Computed values

Ba$_{4}$AgP (space group P2/m); DFT-PBEsol; mean density of states in a window of roughly ±0.4 eV centred on E$_{F}$ 1.085 states/eV per atom
HgZn$_{3}$S$_{4}$ (space group P$\bar{4}$3m); DFT-HSE06; computed largest gap near E$_{F}$ 2.348 eV; computed highest occupied to lowest unoccupied eigenvalue gap 2.348 eV
(11$\bar{2}$0)-oriented Zr$_{2}$TiVN$_{4}$ surface (space group R3m), 7.7 Å film; PET-OMAD-S (machine-learned potential); surface formation energy 2.58 J/m2
Zr$_{4}$Ir$_{4}$Cu$_{4}$Al$_{3}$Ga (space group P$\bar{4}$3m); MACE-MPA-0 (machine-learned potential); average volume per atom 15.8 A^3/atom
Y2PtAl (space group P4/mmm), (110) surface, 5.0 Å film; DFT-PBEsol; computed electronic band gap 0.00 eV
(110)-oriented barium zinc oxysulfide surface (space group Pca2$_{1}$), 10.2 Å film; DFT-HSE06; computed E$_{g}$ (direct) 3.139 eV
YAgAl2 (space group C2/m), neutral Al vacancy, 36-atom cell; DFT-PBEsol; mean density of states in a window of roughly ±0.4 eV centred on E$_{F}$ 0.552 states/eV per atom
Sr2HfTiO6 (space group C2/m), Ta substituting for Ti, 1 in 4; DFT-PBEsol (remark: doubtful); total spin moment m$_{s}$ of the cell 0.382 μB; maximum spin magnetic moment on a single atom 0.083 μB